DFT results

compound; case; functional; nearest-neighbour Ta–Mo spacing (minimum) [Å]; Bader charge on the tantalum solute [e]; normal expansion relative to the clean grain boundary [Å]
Ta-decorated bcc Mo Σ11(113)[1-10] symmetric tilt GB; dopant on Mo site, 1.01 dopant atoms/nm²; r²SCAN; 2.71; 0.84; 0.00